Computed values

trigonal Al2Pt2PdLa in P-3m1, No. 164 | DFT (r2SCAN) | V/N: 19 Å3/atom
LaIn6Sn in Cmmm | DFT (r2SCAN) | minimum In–In interatomic distance: 2.92 Å | distance between the nearest indium and tin atoms: 3.11 Å | distance between the nearest lanthanum and indium atoms: 3.32 Å
orthorhombic dimolybdenum nitride (Mo2N) in Pbcn, No. 60 | DFT (r2SCAN) | 4d-projected electron count per Mo site in the occupied bands: 4.9 | mean energy of the filled molybdenum 4d states measured from the Fermi level: -3.20 eV | 2p-projected electron count per N site in the occupied bands: 4.0 | mean energy of the filled nitrogen 2p states measured from the Fermi level: -6.98 eV
trigonal Er2GeCl2 in P-3m1, No. 164 | r2SCAN+rVV10 | E_f: -1.9 eV/atom
tetragonal Pt9NiSc2 in P4/mmm, No. 123 | DFT (r2SCAN) | single-crystal elastic constant C11: 312 GPa | single-crystal elastic constant C12: 181 GPa | single-crystal elastic constant C13: 177 GPa | single-crystal elastic constant C33: 315 GPa | single-crystal elastic constant C44: 106 GPa | single-crystal elastic constant C66: 116 GPa
Sr2PtHfO6 in Fm-3m | DFT (r2SCAN) | B_0: 185 GPa
rhombohedral InAg2CsCl6 in R3, No. 146 | r2SCAN+rVV10 | size of the In NMR quadrupolar coupling C_Q: 27.1 MHz | highest-frequency In NQR line: 4.51 MHz
monoclinic CrLiP2S6 in C2/c, No. 15 | r2SCAN+rVV10 | avg. spin mag. moment per Cr (own + induced): 3 μB
monoclinic SnIn2CaTe4 in P2/m, No. 10 | r2SCAN+rVV10 | bare conduction-electron plasma energy E_p: 2.82 eV | unscreened plasma energy (minimum over polarisation directions): 2.36 eV | position of the lowest plasmon resonance: 1.12 eV | width Δ(ħω) of the transparency band above the plasmon: 0.00 eV | solar absorptivity of the opaque material: 54 % | visible light transmission (VLT) through a 10 nm film: 23 %
rhombohedral RhBa8As3Br4 in R-3m, No. 166 | hybrid DFT (HSE06) | calculated band gap with SOC: 1.85 eV
rhombohedral CuRhBa2 in R3m, No. 160 | r2SCAN+rVV10 | distance between the nearest rhodium and copper atoms: 2.52 Å | distance between the nearest barium and rhodium atoms: 3.23 Å | distance between the nearest barium and copper atoms: 3.24 Å
hexagonal ZnHf6As2 in P-62m, No. 189 | DFT (r2SCAN) | ε_2^inter(0.5 eV): 44 | ε_2^inter(0.75 eV): 26 | ε_2^inter(1 eV): 23 | ε_2^inter(1.25 eV): 22 | ε_2^inter(1.5 eV): 25 | ε_2^inter(2 eV): 25
monoclinic Zn3Cr4Ta2C3 in C2/c, No. 15 | DFT (r2SCAN) | EFG V_zz (Ta): 5.53 ×10²¹ V/m² | quadrupole asymmetry parameter for tantalum: 0.15 | size of the Ta NMR quadrupolar coupling C_Q: 424 MHz | highest-frequency Ta NQR line: 90.6 MHz
monoclinic Ga5Zn2Hf in C2/m, No. 12 | DFT (r2SCAN) | calculated band gap with SOC: 0.00 eV
(O2)Mn2F9 in C2/c | r2SCAN+U+rVV10 | minimum O–O interatomic distance: 1.13 Å | distance between the nearest manganese and fluorine atoms: 1.73 Å
orthorhombic Mn8Ge in Fmmm, No. 69 | DFT (r2SCAN) | highest spin moment in any atom-centred sphere: 3.80 μB